Calculations on Ti2Ge2Te7 (C2/m) with PET-OMat-S (machine-learned potential) yield a lowest zone-centre optic mode frequency (negative when imaginary) of -45.65 cm-1.

Calculations on tetragonal CaCoNiSn2 (I-4m2) with PET-OMat-S (machine-learned potential) yield a lowest zone-centre optic mode frequency (negative when imaginary) of 45.35 cm-1.